Simulation summary

Q: What does HSE06 give for the SrRh₂Bi₂(100) surface in P2₁/m, #11 (9.6 Å film)?
A: The work function is 3.88 eV.

Q: What does PBEsol give for the (11-20) surface of RbWCl6 in R-3m (4.7 Å film)?
A: The work function is 5.05 eV.

Q: What does LAK give for the (112̄0) surface of Li₂S (lithium sulfide) in P6₃/mmc, #194 (3.9 Å film) (remark: doubtful: it includes the strain energy of another functional's geometry)?
A: The surface energy is 0.47 J/m².

Q: What does optB88-vdW give for the Ti₂PtAgAl₂(112̄0) surface in P6̄m2, #187 (8.8 Å film) (remark: doubtful: it includes the strain energy of another functional's geometry)?
A: The surface energy is 1.66 J/m².

Q: What does SOGGA give for orthorhombic copper germanate?
A: The net magnetic moment is 0.19 μB per atom.

Task: estimate the r2SCAN result for the TaW₅Mo₄(110) surface in P4/mmm, #123 (8.9 Å film).
Answer: work function 4.77 eV

Q: What does r2SCAN give for the SmCuSb₂(100) surface in P4/nmm, #129 (4.3 Å film)?
A: The density of states within about 0.2 eV of the Fermi level is 0.929 states/eV per atom, the spin polarisation near the Fermi level is 73.94 % and the largest spin moment on one atom is 5.716 μB.

Q: What does PBEsol give for the Hf₂ZrIrN(110) surface in Cmcm, #63 (12.4 Å film)?
A: The work function is 3.50 eV.